Simulation summary

Task: estimate the DFT (r2SCAN) result for Pt$_{10}$PbGeP$_{2}$ (I4/mmm) (remark: doubtful: the cell and its end members may not have kept one structure).
Answer: ΔE$_{mix}$ vs. P4/mmm Pt$_{5}$PbP and P4/mmm Pt$_{5}$GeP 12.40 meV per atom